DFT results

Ti2NbW3O7 [P4mm]
functional: DFT-r2SCAN
remark: the magnetic order is undecided
net spin moment: 0.04 μB per atom

BaSc2Te4 [Pnma]
functional: r2SCAN+rVV10
net spin moment: 0.00 μB per atom

LiHg3 [P63/mmc]
functional: DFT-r2SCAN
net spin moment: 0.00 μB per atom

LiSbO3 (lithium metaantimonate) [Pnma]
functional: DFT-r2SCAN
net spin moment: 0.00 μB per atom

LuAsO4 (lutetium orthoarsenate) [Cmcm]
functional: DFT-PBE
net spin moment: 0.00 μB per atom

BaIr2Si2 [I4/mmm]
functional: DFT-r2SCAN
net spin moment: 0.00 μB per atom

K2NiP [P-6m2]
functional: DFT-r2SCAN
net spin moment: 0.00 μB per atom

Zr2InC MAX phase
functional: r2SCAN+rVV10
net spin moment: 0.00 μB per atom

CrSbO4 [Cmmm]
functional: r2SCAN+U
net spin moment: 0.00 μB per atom

PbLaO2Cl [I4mm]
functional: DFT-r2SCAN
net spin moment: 0.00 μB per atom

Mo2IrB2 [P4/mbm]
functional: DFT-PBEsol
net spin moment: 0.00 μB per atom

AcBiNb2O8 [C2]
functional: DFT-r2SCAN
net spin moment: 0.00 μB per atom